When a Σ3(111) GB in pure Cu is calculated with r²SCAN, the γ_GB is 0.0300 J/m2, the grain boundary expansion is 0.00918 Å and the specific resistance is 0.029 fΩ m².